First-principles data

Ag4ClF3 (Pmmn) by DFT-r2SCAN → E_f -1.0 eV atom⁻¹
PbLuF5 (C2/c, no. 15) by r²SCAN+SOC → spin splitting of the valence band 0.00 meV, coefficient α of the SOC-induced valence-band spin splitting 0.00 eV Å, spin-splitting energy ΔE (CB) 0.00 meV, spin-splitting strength α in the conduction band 0.00 eV Å